According to LAK on r2SCAN geometries, an O atom (neighbours Zn at 1.97 Å (which has 4 O), In at 2.16 Å (7 O), In at 2.18 Å (5 O), In at 2.21 Å (5 O); 2.51 Å from the defect) at interstitial H (charge -1; as H on metal; nearest metals In at 1.9 Å, In at 1.9 Å, In at 3.0 Å, In at 3.1 Å and In at 3.4 Å) in a-In-Zn-O (cation ratio In:Zn = 2:1) (remark: such values missed their lab check; a learned potential made the glass; the structure isn't a minimum in HSE06; usually not the lowest form at this charge) has a ¹⁷O QCC (C_Q) of 1.36 MHz and a quadrupolar asymmetry parameter ηQ of 0.44.